PBE0@PBE predicts that KInTe2 (I4/mcm) (on the lattice of TlInTe2) has a calculated electronic band gap of 2.20 eV. PBE0@PBE predicts that Al2PSb (P-4m2, tetragonal) has a calculated electronic band gap of 1.85 eV. GGA-PBEsol predicts that CaMg2Bi2 (P-3m1, trigonal) (at 1 GPa) has a Debye temperature from elastic constants of 223.6 K. MACE-MPA-0 (machine-learned potential) gives CsCl-type CuPd a G_Hill of 44.55 GPa, a Young's modulus (Voigt–Reuss–Hill average) of 121.2 GPa, an elastic stiffness coefficient c11 of 160.9 GPa, an elastic stiffness coefficient c12 of 135.3 GPa, an elastic stiffness coefficient c44 of 95.65 GPa and a Voigt-Reuss-Hill Poisson ratio ν_VRH of 0.360. r²SCAN predicts that Zr2Ni (I4/mcm, tetragonal) has a resistivity ρ at 300 K of 83.5 micro-ohm cm. PET-OMAD-S (machine-learned potential) gives TiWTaAl (F-43m) a longitudinal sound velocity v_l (polycrystalline) of 4.426 km s⁻¹, a transverse sound velocity v_t of the polycrystalline aggregate of 1.929 km s⁻¹ and a Debye temperature from elastic constants of 257.4 K. PBEsol on HSE06 bands + SOC gives KYS2 (R-3m, rhombohedral) (at 4 GPa) a 300 K electron mobility averaged over x, y and z of 51.52 cm² V⁻¹ s⁻¹, a 300 K electron mobility parallel to the basal plane of 56.28 cm² V⁻¹ s⁻¹, a c-axis component of the electron mobility tensor at 300 K of 42.00 cm² V⁻¹ s⁻¹, a hole mobility at 300 K averaged over x, y and z of 31.03 cm² V⁻¹ s⁻¹, a basal-plane hole mobility at 300 K of 39.68 cm² V⁻¹ s⁻¹ and a mobility of holes in the c direction at 300 K of 13.73 cm² V⁻¹ s⁻¹. PET-OMat-S (machine-learned potential) predicts that ScGa2AlN4 (P-4m2, tetragonal) (remark: without LO-TO splitting) has a top zone-centre optical mode of 730 cm⁻¹.